tetragonal Cr1 Mo2 Ta3 (P4/mmm) by HSE -> lowest zone-center optical phonon frequency (negative if imaginary) 41.67 cm-1
trigonal Al6 Cu1 Pt2 (P-3m1) by PET-OMAD-S (machine-learned potential) -> lowest zone-center optical phonon frequency (negative if imaginary) 67.64 cm-1
CaNiF6 (R-3), +4.5% uniaxial strain along [1-100], other dimensions held by GGA-PBEsol -> lowest zone-center optical phonon frequency (negative if imaginary) 94.71 cm-1, mean electronic dielectric constant ε∞ 2.849, polarization-averaged long-wavelength refractive index 1.688
Ca2PdSn3 (Cm) by MACE-MPA-0 (machine-learned potential) -> lowest zone-center optical phonon frequency (negative if imaginary) 51.94 cm-1